Simulation summary

At the r²SCAN level, the (H_i–Sn_Si) defect complex in diamond cubic elemental silicon [Fd-3m, no. 227] (charge -1, C3v symmetry, atom: the defect's H, with 1 Si as neighbours) shows a single-atom (Einstein) wavenumber (stiffest axis, with all other atoms held) of 1375 cm-1, a single-atom (Einstein) wavenumber (middle axis, with all other atoms held) of 767 cm-1 and a single-atom (Einstein) wavenumber (softest axis, with all other atoms held) of 766 cm-1. According to r²SCAN, the (Hf_Si–B_Si) defect complex in β-trisilicon tetranitride (charge -1, C1 but nearly Cs symmetry, local vibrational mode: the 2nd highest of 3, in a phonon gap) (remark: its lab check passed, but had no case like this) has an isotope shift of the harmonic wavenumber (¹⁰B in place of ¹¹B at the defect's B) of 8.2 cm-1. At the r²SCAN+rVV10 level, a surface Si atom (bonded to 4 Ni and Si, and to Zn of the adsorbate; 0.2 Å above the adsorbate-free surface's top heavy atom; one of 2 alike) beside reacted ZnEt2 (split into C2H5Zn (on Ni and Si) and C2H5 (on Si)) on pristine NiSi(010) in the Pnma setting with b as the smallest lattice parameter (surface coverage 0.44 nm⁻²) (remark: the thin slab distorts; the surface is metastable, as it has a lower form; other products may be lower) shows a shortest bond length Si-Ni of 2.26 Å, a longest bond length Si-Ni of 2.51 Å, a bond length Si-Si of 2.51 Å and a bond length Si-Zn (to the adsorbate) of 2.37 Å. According to r²SCAN, W_i in hafnium zirconate [Cmmm, no. 65] has a Bader charge of the W atom (defect charge -4) of -0.25 e. At the rev-vdW-DF2 level, Sn substitutional at the Bi site of freestanding single-layer BiOCl (remark: not checked against measurements) shows a formation energy when neutral (from α-Sn and solid Bi) of 0.78 eV. At the HISS level, one Cl atom replacing one O atom in a-InGaZnO4 cooled at a rate of 3 K ps⁻¹ (O position, pre-defect bond distances (Å): 2.02 (Zn), 2.07 (In), 2.10 (Zn), 2.12 (In)) (remark: a learned potential made the glass; not checked against measurements; one site in one model; includes a lasting rearrangement of the glass) shows a reaction energy of filling the O vacancy (negative if favourable) (from ½Cl2, charge 0 when empty and +1 when filled, Fermi level at the conduction band minimum) of -1.38 eV and a reaction energy of filling the O vacancy (negative if favourable) (from ½Cl2, charge +2 when empty and +1 when filled, Fermi level at the conduction band minimum) of -2.48 eV. According to HSE06-D3(BJ)//r²SCAN+rVV10, the reaction SiH2Cl* → SiHCl* + H* (decomposition of an adsorbed fragment; the group's H moves to a surface Si atom that is two bonds from its site, and its Si atom bonds to a surface Ge atom that is two bonds from its site) at the two atoms of one dimer (Si-SiH2Cl and Si-Cl) on otherwise clean Si0.5Ge0.5(001)-2×1, strained to the lattice of Si (−2.0%) (2.36 nm² cell) (remark: not checked against measurements; one random arrangement of the alloy) has a reaction energy (to the product, at the best site found) of -0.59 eV. At the scalar-relativistic r²SCAN level, an isolated pair of neutral Be and Tc atoms (lowest electronic state found, spin-unrestricted) shows an expectation value of S² (1.4 Å apart) of 3.98, an expectation value of S² (1.5 Å apart) of 3.93, an expectation value of S² (1.6 Å apart) of 3.91, an expectation value of S² (1.8 Å apart) of 3.96 and an expectation value of S² (2 Å apart) of 4.12. At the PBE0-D3(BJ)//ωB97X-D3(BJ) level, the gas-phase dissociative electron attachment e⁻ + SnMe3(Me-amd) → SnMe3 + Me-amd⁻ (Me-amd: N,N'-dimethylacetamidinato) (remark: not checked against measurements) shows a thermochemical threshold energy at 0 K of 1.42 eV. According to r²SCAN molecular dynamics, a recoiling Si atom in SiO2 (α-quartz structure, bonded to 4 O, 180-atom cell at 0 K, kicked along [0.5 0.5 -1 -0.51], 36° from pointing at a bonded neighbour, on a line that passes 0.7 Å from the O atom 3.4 Å ahead, one trajectory after a recoil of 39.1 eV) has a time of the highest potential energy of 88.9 fs, a distance of the struck atom from its site (at the highest potential energy) of 3.33 Å, a closest O-O approach in the cell of 1.99 Å, a closest O-Si approach in the cell of 1.21 Å and a closest Si-Si approach in the cell of 2.09 Å. According to scalar-relativistic Hartree-Fock, the isolated neutral Li–Zr diatomic system (lowest state found, referenced to the free atoms) (remark: not checked against measurements) has an interaction energy (0.35 Å apart) of 772.6 eV, an interaction energy (0.4 Å apart) of 558.9 eV, an interaction energy (0.45 Å apart) of 409.1 eV, an interaction energy (0.5 Å apart) of 304.5 eV, an interaction energy (0.6 Å apart) of 178.4 eV and an interaction energy (0.7 Å apart) of 111.9 eV. According to RPBE ΔSCF on r²SCAN+rVV10 geometries, a C atom (bonded to 2 C and N) of intact adsorbed aniline on bare Cu(111) (coverage 1.14 per nm²) (remark: not checked against measurements) has a core-level C 1s binding-energy shift (relative to C bonded to N and 2 C in gaseous aniline, after adding the adsorbate-free surface's work function) of -0.89 eV. At the LAK on r²SCAN geometries level, an In atom (bonded to 6 O at 2.06 to 2.53 Å) in non-crystalline In2O3 (undefected host, quenched structure no. 4) (remark: such values missed their lab check, which had only other elements; a learned potential made the glass) shows a quadrupole coupling C_Q of ¹¹⁵In of 224 MHz. At the optB88-vdW//rev-vdW-DF2 level, the reaction AlHF* → AlH* + F* on Al/Rh-terminated RhAl(110) (remark: this method puts whole depositions too far uphill; a bond is so stretched that an adsorbate may be little more than its pieces) shows a reaction energy (each species adsorbed separately) of 1.18 eV. At the ωB97M-V//r²SCAN+rVV10 level, the etch reaction 1/2 Ga2O3(s) + 3 HCl(g) + TMEDA(g) → GaCl3(TMEDA)(g) + 1.5 H2O(g) (TMEDA = tetramethylethylenediamine) of Ga2O3 (bulk) [C2/m] (remark: only r2SCAN+rVV10 has a lab check's verdict) shows an overall reaction energy per atom removed of -1.66 eV. At the PBEsol on r²SCAN geometries level, an Be atom inserted into amorphous Al2O3 (EF at midgap) (remark: not checked against measurements; a learned potential made the glass) shows a most stable charge state of 2 e. According to r²SCAN-D4//ωB97X-D3(BJ), gaseous Rh(EtCp)(CO) (name: carbonyl(ethylcyclopentadienyl)rhodium) (remark: not checked against measurements; a ground state's spin is unsure) has a vertical ionization energy of 6.68 eV, an adiabatic ionization energy of 6.59 eV, a vertical electron affinity of 1.21 eV and an adiabatic electron affinity of 1.58 eV. According to LAK on r²SCAN geometries, an O atom (neighbours Zn at 2.09 Å (which has 4 O), In at 2.14 Å (4 O), In at 2.15 Å (6 O), In at 2.33 Å (5 O); 2.88 Å from the defect) at an O vacancy (charge +1; the missing O was bonded to 4 In; nearest metals In at 2.1 Å, In at 2.2 Å, In at 2.5 Å, In at 2.6 Å and In at 3.6 Å) in a-In–Ga–Zn–O with cation ratio In:Ga:Zn = 3:1:1 (remark: a learned potential made the glass; the structure isn't a minimum in HSE06; this form is never the stable one in HSE06) has a net s spin on the atom (in its PAW sphere) of 0.004 electrons and a net p spin on the atom (in its PAW sphere) of 0.060 electrons. According to ωB97M-V/C-PCM//B3LYP-D4, the aqueous oxidation of the Ge-H bond of Ge(GeH3)2F-H (a cluster model of germanium) by H2O2 (3 further explicit waters, etchant at 1 mol/L, an alternative to the lowest path found, one-step oxidation) (remark: this method missed its lab check; probably too high, as this functional overestimates saddles with a long O-O bond; ωB97M-V's barriers for Ge and SiGe are far above those from measured etch rates) has a Gibbs energy barrier at 25 °C (largest rise from the reactants or any minimum reached first) of 174.8 kJ/mol. At the r²SCAN-D4//ωB97X-D3(BJ) level, the electron-attachment-induced cleavage of vapor-phase MoCl4I into neutral MoCl3I and the atomic chlorine anion (remark: not checked against measurements) shows a thermochemical threshold energy at 0 K of -1.45 eV. At the HSE06 on r²SCAN geometries level, a Zn atom (bonded to 5 O at 1.99 to 2.20 Å) in a-In-Zn-O (cation ratio In:Zn = 1:2) (undefected host, quenched structure no. 1) (remark: such values missed their lab check; a learned potential made the glass) shows a quadrupole coupling C_Q of ⁶⁷Zn of 8.3 MHz. At the r²SCAN+rVV10 level, polar orthorhombic (Pca21) ZrO2 with Sc on 6.25% of the cation sites and compensating vacancies on 1.56% of the O sites ((001) film at +2% biaxial strain, one quasi-random Zr30Sc2O63 cell, uniform polarization reversal through the tetragonal structure) (remark: the tetragonal structure is no minimum here, so the path may pass by others) shows a mean travel of the anions relative to the cations of 0.497 Å and an effective charge of an anion over its travel of -1.88 e. At the harmonic transition-state theory on rev-vdW-DF2 level, the reaction BBB* → B2* + B* on Al-terminated Al3Ta(110) (remark: this method missed its lab check on barriers) shows a log10 of the forward rate constant in s⁻¹ (200 °C) of -4.5, a log10 of the forward rate constant in s⁻¹ (300 °C) of -1.4, a log10 of the forward rate constant in s⁻¹ (400 °C) of 0.8 and a log10 of the backward rate constant in s⁻¹ (300 °C, per site at unit coverages) of 7.1. At the r²SCAN on r²SCAN+rVV10 geometries level, a surface Rh atom (bonded to 9 Rh, and to Cl of the adsorbate; level with the adsorbate-free surface's top heavy atom; one of 3 alike) beside reacted SiCl2 (split into ClSi (on Rh) and Cl (on Rh)) on clean Rh(111) surface (surface coverage 1.01 nm⁻²) (remark: other products may be lower) shows a Bader charge of Rh (ground state) of 0.07 e, a Bader charge of Rh (with the core hole, counting its charge) of -0.06 e and a range of the initial-state Rh 3d5/2 shifts over the like atoms (highest less lowest) of 0.07 eV. According to harmonic transition-state theory on RPBE//rev-vdW-DF2, cleavage of hydrogen from surface-bound CH3N, with CH2N and H both staying adsorbed, on TaSi2(10-12) terminated by silicon (remark: the surface itself rearranges) has a log10 of the forward rate constant in s⁻¹ (200 °C) of 2.0, a log10 of the forward rate constant in s⁻¹ (300 °C) of 3.9, a log10 of the forward rate constant in s⁻¹ (400 °C) of 5.2 and a log10 of the backward rate constant in s⁻¹ (300 °C, per site at unit coverages) of 7.8. At the rev-vdW-DF2 level, Cu(acac)2 adsorbed on Al-terminated θ-CuAl2(001) precovered with 10.9 O per nm² (1.83 nm² cell, acac: acetylacetonate) (remark: the surface itself rearranges; the layer rearranges into a lower form than its reference; an adsorbed state may be short-lived; it may split as it lands) shows a shortest bond from adsorbate Cu to surface Al of 2.99 Å, a shortest bond from adsorbate O to surface Al of 1.81 Å, a longest C-C bond length within the adsorbate of 1.49 Å, a longest Cu-O bond length within the adsorbate of 2.15 Å and a longest C-O bond length within the adsorbate of 1.36 Å. According to r²SCAN-D4//ωB97X-D3(BJ), gaseous Ti(NH2)(NMe2)2⁻ (triplet, anion of: amidobis(dimethylamido)titanium) (remark: the singlet is spin-contaminated, so the true gap may differ much; a ground state's spin is unsure; the ion is at best metastable) has an electronic energy of the singlet relative to the triplet of 0.06 eV. According to r²SCAN+rVV10, polar orthorhombic (Pca21) ZrO2 with Zn on 6.25% of the cation sites and compensating vacancies on 3.12% of the O sites (stress-free, one quasi-random Zr30Zn2O62 cell) has a density of 5.916 g/cm³ and an effective polar phonon frequency of 287 cm-1. At the ωB97X-D3(BJ) level, gaseous YCl3(SMe2)⁻ (doublet, in loosely held pieces, anion of: trichloro(dimethyl sulfide)yttrium) shows a zero-point energy of 2.010 eV. According to r²SCAN+rVV10, a freestanding (211)-oriented antipolar Pbca HfO2 thin film with a thickness of 4 cation layers (clean slab, indexed to a 10.0 × 5.2 × 5.0 Å bulk cell) (remark: not checked against measurements) has a mean cation Bader charge in cation layer 1 (counted from the surface, mean of both faces) of 2.63 e and a mean cation Bader charge in cation layer 2 (counted from the surface, mean of both faces) of 2.66 e. At the r²SCAN+rVV10 level, Pca2₁ ZrO2 with 12.5% Ti on the cation sites (Zr28Ti4O64 SQS (one configuration), (001) film, in-plane strain 0% biaxial, single domain, long axis labelled 1, polarization axis labelled 3 with its sense taken from the fluorite parent) (remark: not checked against measurements) shows a piezoelectric constant d33,f of a clamped film (along its normal) of -8.81 pm/V. According to rev-vdW-DF2//r²SCAN+rVV10, the reaction Br(g) → Br(surface) on Br-adsorbed Ru(0001) (θ = 1.3 Br/nm², initially adsorbate-free surface) (periodic surface cell, 0.76 nm² in area) (remark: r2SCAN+rVV10 missed its lab check) has a mean reaction energy (from zero up to this coverage) of -3.72 eV.